First-principles data

r2SCAN meta-GGA gives NiSc4Si8 (Pmm2) an interband ε_2 at 3 eV of 18 and an interband ε_2 at 5 eV of 11.

r2SCAN meta-GGA predicts that AuNb2Hf2 (I4/mmm) has an average volume per atom of 19 Å³/atom.

r2SCAN meta-GGA predicts that Nb3W2Mo (Cmmm) has an average volume per atom of 17 Å³/atom.

r2SCAN meta-GGA predicts that Ga2Hf2Sc (P4/mbm) has an average Bader charge of Sc of 1.39 e, an average Bader charge of Hf of 1.01 e and an average Bader charge of Ga of -1.70 e.

When YTe (phase not stated) is measured, the bulk modulus is 67 GPa. r2SCAN+rVV10 predicts that yttrium monotelluride (P63/mmc) has a shear elastic modulus of 32.7 GPa, a Young's modulus E of 84.6 GPa, a lateral contraction ratio ν of 0.30, a crystal density of 6.20 g/cm^3, a K of 68.5 GPa and a universal anisotropy index (5G_V/G_R + K_V/K_R − 6) of 1.7.

r2SCAN+rVV10 shifted to the HSE06 gap predicts that RbNa2AcCl6 (R3) has an ordinary index n_o at 589 nm (E ⊥ c) of 1.66 and a refractive index for 589 nm light polarised parallel to the c-axis of 1.65.

r2SCAN+rVV10 shifted to the HSE06 gap predicts that Pd2SnO6 (C2/m) has a long-wavelength limit of the optical refractive index n_∞ of 2.58, a high-frequency dielectric constant ε_∞ of 6.67, an index of refraction at 589 nm of 2.76, a birefringence in the long-wavelength limit of 0.567, a birefringence (λ = 589 nm) of 0.657 and a constringence of 11.

r2SCAN meta-GGA predicts that Sn2V5Ti (P-4m2) has an interband ε_2 at 0.5 eV of 47, an interband ε_2 at 0.75 eV of 47, an interband ε_2 at 1 eV of 37, an interband ε_2 at 1.25 eV of 31, an interband ε_2 at 1.5 eV of 28 and an interband ε_2 at 2 eV of 25.

r2SCAN+rVV10 predicts that HfIn2I2Cl4 (C2/m) has a ΔE(VB1–VB2) of 0.27 eV.

r2SCAN+rVV10 predicts that C10H9CuN3O6PV (P-1) has a Bader volume averaged over Cu sites of 10.1 Å^3, a Bader volume averaged over V sites of 7.7 Å^3, a Bader volume averaged over C sites of 10.0 Å^3, a Bader volume averaged over P sites of 2.8 Å^3, a Bader volume averaged over O sites of 16.2 Å^3 and a Bader volume averaged over N sites of 12.8 Å^3.

r2SCAN meta-GGA gives EuIrP (P213) a DOS at the Fermi level of 0.80 per eV per atom.

r2SCAN meta-GGA predicts that SnNi2Sc2 (Immm) has a DOS at the Fermi level of 0.62 per eV per atom.